Computed values

Formula, Symmetry, Case, Theory, Result
ordered Cs0.5Rb0.5CdP(11-20) surface, "P-3m1, #164", 8.8 Å slab, PBEsol, ionisation energy 3.51 eV
Ir3Rh(100) surface, "I4/mmm, #139", 9.5 Å slab, PBEsol, surface formation energy 3.21 J m-2